Computed values

TASK gives C15 CuBe₂ (remark: not checked against measurements) a Fermi surface area summed over both spins of 23.2 Å⁻², a mean Fermi velocity of 10.3 ×10⁵ m/s and a density of states at the Fermi level of 0.128 states/(eV atom).
rev-vdW-DF2 gives the reaction CH3C(CH2)NC(CH3)N* → CH3C(CH2)N* + CH3CN* on Cu(111) a N-C distance in the transition state (breaking bond) of 2.08 Å, a magnitude of the transition state's imaginary frequency (rigid slab) of 252 cm-1, a net Bader charge on the adsorbate in the transition state of -0.91 e and a zero-point correction to the forward barrier of -0.11 eV.
PBEsol on HSE06 geometries predicts that a V_Ge center in rutile GeO₂ (charge -2, spin 1, about Ci symmetry, nucleus: Ge with 6 O at 1.77 to 1.95 Å, 3.5 Å from the atom with the most spin, mean of 2 alike) has a quadrupole coupling eQVzz/h of ⁷³Ge of 42.7 MHz and a net spin on the atom (in its Voronoi cell) of -0.001 electrons.
optB88-vdW//rev-vdW-DF2 gives cyclic C(CH(CH)(CH₂))CCHC(CH₃)(O)CCH adsorbed on Ru(10-15) (remark: the same calculation in rev-vdW-DF2 missed its lab check) a formation energy (against CH4(g), H2O(g) and H2(g)) of 8.94 eV.